Q: What does LDA give for wz-Al₀.₆₇Sc₀.₃₃N with a cation-site Gd concentration of 2.08% (zero external stress, random alloy modelled by one Al₃₁Sc₁₆GdN₄₈ SQS, no domain walls) (remark: not checked against measurements)?
A: The piezoelectric coefficient e33 is 2.87 C/m2, the piezoelectric coefficient e31 is -0.79 C/m2, the piezoelectric coefficient e15 is -0.27 C/m2 and the effective thin-film piezoelectric coefficient e31,f is -2.98 C/m2.

Task: estimate the r2SCAN+rVV10 result for the reaction SiH3CH3(g) → SiH2CH3* + H* (dissociative adsorption; SiH2CH3 goes to the P atom and H to the Si atom) at the two atoms of one dimer (bare Si and bare P) on bare Si(001)-2×1 surface (surface cell area 2.36 nm²) (remark: not checked against measurements).
Answer: E_ads of the unreacted molecule (negative = bound) -0.29 eV and product energy referenced to the separated reactants -1.67 eV

Q: What does rev-vdW-DF2 give for OH adsorbed on Mo(111) (1.2 nm² surface supercell)?
A: The surface work function at 0.8 adsorbates/nm² is 4.12 eV, the q_Bader per adsorbate (average, 0.8 nm⁻²) is -0.63 e, the surface work function at 3.3 adsorbates/nm² is 3.95 eV, the q_Bader per adsorbate (average, 3.3 nm⁻²) is -0.60 e, the surface work function at 5.8 adsorbates/nm² is 3.45 eV and the q_Bader per adsorbate (average, 5.8 nm⁻²) is -0.62 e.

Task: estimate the HSE06 on r2SCAN geometries result for an O atom (bonded to 1 In, 2 Ga and 1 Zn at 1.84 to 2.25 Å) in amorphous InGaZnO4 (defect-free, quenched sample 1) (remark: such values missed their lab check; a learned potential made the glass).
Answer: C_Q (e²qQ/h) of ¹⁷O -3.56 MHz